Simulation summary

h-BN (space group P63/mmc, #194) by GFN1-xTB (tight binding) → wavenumber of the lowest-lying optical phonon at the Brillouin zone centre (negative if imaginary) 18.31 cm^-1
FeSi-type MnSi by SCAN → calculated energy band gap 0.00 eV; vs expt.: band gap = 0 eV (a metal, no gap)
tetragonal TaMoC2 (space group P4/mmm, #123) by DFT-PBE → V/N 10.8 Å^3/atom
rhombohedral SnZnSSe (space group R3m, #160) by MACE-MPA-0 (machine-learned potential) (remark: doubtful: it relaxed to a cell whose proportions differ from the given one's by over 8%) → V/N 30.6 Å^3/atom
rock salt VC (space group Fm-3m, #225), +1% (001) biaxial strain by PET-OMat-S (machine-learned potential) → strain energy Es 3.728 meV per atom, average in-plane normal stress (+ tensile, − compressive) 6.553 GPa
HfZrSe4 (space group R-3m) by AM05 (remark: doubtful: it includes the strain energy of another functional's geometry) → ΔHf -1.03 eV/atom
spinel Sn3N4 (space group Fd-3m, #227), at a pressure of 3 GPa by DFT-PBE → electron effective mass 0.08 m₀
La3YO6 (space group Cm), +1% biaxial strain in the (001) plane by DFT-PBEsol → V/N 15.5 Å^3/atom